We ran rev-vdW-DF2 on HfZr2SSe5 in P3m1 and found that its volume is 25 Å³ per atom.